Compound  Space group  System  Functional  Remark  Result  lab value
Y2Rh2In  Immm  -  r²SCAN  -  formation enthalpy -0.84 eV per atom  -
(111) Ba$_2$SnTe$_3$ surface  Pnma  -  r2SCAN+rVV10  perhaps lowered by a distortion  surface energy γ 0.39 J/m^2  -
Ag (metallic silver)  -  (001) surface  r²SCAN  -  WF 4.23 eV  work function 4.64 eV (fcc, single crystal, (001) face)
(001) FePd$_4$ surface  I4/m  -  r²SCAN  -  WF 4.72 eV  -
Ni$_{12}$Pt$_2$Si$_7$  P$\bar{6}$  -  GGA-PBEsol  -  modulus of rigidity (G) 67 GPa; elastic modulus (E) 183 GPa  -
In3Sn  C2/m  -  r²SCAN  -  calculated density 7.23 g/cm³; E$_{coh}$ per atom 2.55 eV per atom; total density of states (TDOS) at E$_F$ 0.45 per eV per atom  -
C$_7$Y$_4$  P2$_1$/c  -  HSE  -  calculated energy band gap 0.30 eV  -
Hf$_6$NZn$_6$  Fd$\bar{3}$m  -  r²SCAN  -  cell volume per atom 16.2 A^3/atom  -
NaNb$_3$O$_8$ (sodium triniobate)  Ibam  -  r²SCAN  -  STH level depth 1.49 eV; self-trapping energy of the hole polaron 0.42 eV; O-centered hole polaron level depth 1.49 eV  -
Al$_5$La$_3$O$_{12}$ garnet  -  Be$_{i}$  r2SCAN, against HSE06's band edges  -  energy separation between the deepest defect level and the nearest band edge 0.99 eV  -
Au$_3$Bi$_4$Sm$_3$  I$\bar{4}$3d  -  HSE06+D3  4f levels left out  calculated energy band gap 0.85 eV  -
Al$_2$MnRh  P4/mmm  -  r²SCAN  -  compression modulus 131 GPa  -
As$_4$Ga$_2$SiZn  I$\bar{4}$2m  H$_{i}$  the study of a defect in DD-RSH-CAM (with r2SCAN's lattice and size correction)  -  DD-RSH-CAM acceptor transition level of the defect relative to the valence band maximum 0.96 eV; DD-RSH-CAM energy separation between the deepest defect level and the nearer of the VBM and CBM 0.86 eV; E$_C$ − E$_D$ of interstitial hydrogen (DD-RSH-CAM) 0.86 eV; H⁺ interstitial formation energy for E$_F$ at the top of the valence band (DD-RSH-CAM, chemical potential set by H$_2$ gas) 1.08 eV  -
Al2Te2Se  Imm2  -  r2SCAN+rVV10  -  calculated energy band gap 2.23 eV  -
Ca$_2$InSe$_5$Tm  Cmc2$_1$  -  HSE  4f levels left out  calculated direct gap E$_g$^dir 2.25 eV  -
WO$_3$ (tungstia)  Pm$\bar{3}$m  spin-unpolarized  r²SCAN  -  calculated density 7.04 g/cm³; E$_{coh}$ per atom 6.39 eV per atom  WO3 (P21/c): density 7.16 g/cm³ (crystalline, approximate), cohesive energy 2439.8 kJ/mol (standard enthalpy of atomisation at 298 K)
cobalt triphosphide skutterudite  -  Al$_{i}$  r²SCAN  -  binding energy for single-Al insertion -2.01 eV; insertion voltage V$_{ins}$ (one Al atom added) -0.67 V; ΔV on adding one Al atom 6.1 Å³; net cell magnetic moment change ΔM for one added Al atom 0.00 μ_B  -
BaCoO$_2$  P3$_1$21  -  r2SCAN+rVV10  -  maximum local magnetic moment 2.20 μ_B; saturation magnetization 0.00 T; energetic preference for ferromagnetism over the lowest-lying alternative ordering -129 meV per magnetic atom  -
Zr2Se  Pnnm  (110) surface  r²SCAN  -  surface energy γ 1.38 J/m^2  -
In$_7$Ni$_3$  Im$\bar{3}$m  neutral V$_{Ni}$  r²SCAN  -  ΔM$_{tot}$ per vacancy 0.00 μ_B  -
L21 MgNi$_2$Sn  -  -  r²SCAN  -  formation enthalpy -0.23 eV per atom  -
(001) Al$_2$Ga$_9$Y$_3$ surface  Immm  -  r²SCAN  -  r2SCAN-calculated energy of nondissociative adsorption of NH$_3$ -1.08 eV  -
(110) Nb$_2$O$_6$RbSr surface  P4/mmm  -  r2SCAN+rVV10  -  surface energy γ 1.22 J/m^2  -
BaFPZn  P4/nmm  -  HSE  -  calculated direct gap E$_g$^dir 1.24 eV; calculated fundamental gap including spin–orbit effects 1.21 eV; calculated density 5.11 g/cm³; decomposition energy (negative if stable) -8 meV atom⁻¹  -